{"formula": "orthorhombic Li4Pt3Bi3", "sg": "#44", "xc": "DFT (r2SCAN)", "D_calc [g/cm³]": 10.61, "energy of cohesion [eV/atom]": 3.55, "DOS(EF) [per eV per atom]": 0.37}
{"formula": "orthorhombic Ga2Se2S", "sg": "#44", "xc": "r2SCAN+rVV10", "D_calc [g/cm³]": 4.62, "energy relative to the most stable decomposition products [meV per atom]": 7, "energy of cohesion [eV/atom]": 3.64}
{"formula": "cubic Ni3PdBe4", "sg": "#229", "xc": "DFT (r2SCAN)", "D_calc [g/cm³]": 7.07, "energy relative to the most stable decomposition products [meV per atom]": 44, "energy of cohesion [eV/atom]": 4.60, "DOS(EF) [per eV per atom]": 0.40}
{"formula": "TlHgTaS4", "sg": "I-4", "xc": "DFT (PBE)", "D_calc [g/cm³]": 5.67, "energy relative to the most stable decomposition products [meV per atom]": 71, "energy of cohesion [eV/atom]": 3.77}
{"formula": "tetragonal CuO", "sg": "#131", "xc": "DFT (r2SCAN)", "D_calc [g/cm³]": 6.14, "energy relative to the most stable decomposition products [meV per atom]": 9, "energy of cohesion [eV/atom]": 4.13, "experiment": "CuO (C2/c): cohesive energy 744.8 kJ/mol (298.15 K, atomisation enthalpy at 298 K); CuO (monoclinic, C2/c): density 6.4 g/cm³ (298 K)"}
{"formula": "monoclinic NaTiO(PO4)", "sg": "#14", "xc": "r2SCAN+rVV10", "D_calc [g/cm³]": 3.39, "energy relative to the most stable decomposition products [meV per atom]": -26, "energy of cohesion [eV/atom]": 5.83}
{"formula": "hexagonal TlNbS2", "sg": "#187", "xc": "r2SCAN+rVV10", "D_calc [g/cm³]": 7.38, "energy relative to the most stable decomposition products [meV per atom]": -7, "energy of cohesion [eV/atom]": 4.89, "DOS(EF) [per eV per atom]": 0.39}
{"formula": "tetragonal CsHgCl3", "sg": "#139", "xc": "r2SCAN+rVV10", "D_calc [g/cm³]": 4.86, "energy relative to the most stable decomposition products [meV per atom]": -8, "energy of cohesion [eV/atom]": 2.59}
{"formula": "Ag2Hg5Al4Se12", "sg": "P21", "xc": "r2SCAN+rVV10", "D_calc [g/cm³]": 6.23, "energy relative to the most stable decomposition products [meV per atom]": 24, "energy of cohesion [eV/atom]": 3.06}
{"formula": "triclinic BaIBr2", "sg": "#2", "xc": "r2SCAN+rVV10", "D_calc [g/cm³]": 4.30, "energy of cohesion [eV/atom]": 3.51}
{"formula": "trigonal NaBiF4", "sg": "#143", "xc": "DFT (r2SCAN)", "D_calc [g/cm³]": 6.50, "energy relative to the most stable decomposition products [meV per atom]": -24, "energy of cohesion [eV/atom]": 3.91}
{"formula": "rhombohedral LiTaO2", "sg": "#160", "xc": "DFT (r2SCAN)", "D_calc [g/cm³]": 9.53, "energy of cohesion [eV/atom]": 6.36}
{"formula": "orthorhombic Ag2TiOF4", "sg": "#62", "xc": "r2SCAN+rVV10", "D_calc [g/cm³]": 5.71, "energy relative to the most stable decomposition products [meV per atom]": 4, "energy of cohesion [eV/atom]": 4.60}
{"formula": "tetragonal CeThRh2Sb2", "sg": "#115", "xc": "DFT (r2SCAN)", "D_calc [g/cm³]": 9.28, "energy relative to the most stable decomposition products [meV per atom]": 17, "energy of cohesion [eV/atom]": 5.43}
{"formula": "monoclinic Ca3Rh2O6", "sg": "#12", "xc": "DFT (r2SCAN)", "D_calc [g/cm³]": 5.09, "energy relative to the most stable decomposition products [meV per atom]": 74, "energy of cohesion [eV/atom]": 5.26}
{"formula": "tetragonal LiAlSn2As4", "sg": "#82", "xc": "r2SCAN+rVV10", "D_calc [g/cm³]": 4.70, "energy relative to the most stable decomposition products [meV per atom]": 0, "energy of cohesion [eV/atom]": 3.42}
{"formula": "orthorhombic KGeBrCl2", "sg": "#33", "xc": "DFT (r2SCAN)", "D_calc [g/cm³]": 2.88, "energy of cohesion [eV/atom]": 3.09}
{"formula": "tetragonal LiScO2", "sg": "#141", "xc": "DFT (r2SCAN)", "D_calc [g/cm³]": 3.44, "energy relative to the most stable decomposition products [meV per atom]": -67, "energy of cohesion [eV/atom]": 6.07}
{"formula": "rhombohedral ThGeWO7", "sg": "#160", "xc": "DFT (r2SCAN)", "D_calc [g/cm³]": 4.13, "energy relative to the most stable decomposition products [meV per atom]": 116, "energy of cohesion [eV/atom]": 6.39}
{"formula": "monoclinic CrFeAs4", "sg": "#10", "xc": "DFT (r2SCAN)", "D_calc [g/cm³]": 6.86, "energy relative to the most stable decomposition products [meV per atom]": 28, "energy of cohesion [eV/atom]": 3.45, "DOS(EF) [per eV per atom]": 0.36}
{"formula": "orthorhombic Cs2Au2Cl5", "sg": "#65", "xc": "rev-vdW-DF2", "D_calc [g/cm³]": 4.75, "energy relative to the most stable decomposition products [meV per atom]": 30, "DOS(EF) [per eV per atom]": 0.06}
{"formula": "double perovskite Cs2NaInCl6", "xc": "r2SCAN+rVV10", "D_calc [g/cm³]": 3.57, "energy relative to the most stable decomposition products [meV per atom]": -21, "energy of cohesion [eV/atom]": 3.37}
{"formula": "rhombohedral NaZrS2", "sg": "#166", "xc": "DFT (r2SCAN)", "D_calc [g/cm³]": 3.74, "energy relative to the most stable decomposition products [meV per atom]": 9, "energy of cohesion [eV/atom]": 4.91, "DOS(EF) [per eV per atom]": 0.37}
{"formula": "TlPb3Se3S", "sg": "Pm-3m", "xc": "DFT (r2SCAN)", "D_calc [g/cm³]": 8.03, "energy relative to the most stable decomposition products [meV per atom]": 27, "energy of cohesion [eV/atom]": 3.21, "DOS(EF) [per eV per atom]": 0.24}